- Pbcn-phase HfO2 with Al substituting 6.25% of the cations, compensated by O vacancies at 1.56% of O sites, clamped to the polar phase's (001) plane at 0% biaxial strain, in its own lowest orientation, one quasi-random Hf30Al2O63 cell: HSE06 on r2SCAN+rVV10 geometries (remark: not checked against measurements) highest filled level relative to the polar Pca21 film's (aligned at the anions) -0.20 eV, lowest empty level relative to the polar Pca21 film's (aligned at the anions) -0.07 eV
- SiF3* → SiF2* + F* on the Si-terminated tetragonal WSi2(112) surface: RPBE//rev-vdW-DF2 (remark: the saddle has no imaginary mode on a rigid slab) activation barrier from the adsorbed reactant 0.68 eV
- gas-phase dissociative electron attachment e⁻ + SiMe2(NH2) → SiMe2 + NH2⁻: ωB97M-V//ωB97X-D3(BJ) (remark: not checked against measurements) thermochemical threshold energy at 0 K 2.66 eV
- wurtzite InN in P63mc, B on In's site: r²SCAN (remark: this charge state isn't settled) Bader charge of the B atom (defect charge +4) 2.26 e, Bader charge of the B atom (defect charge +1) 2.22 e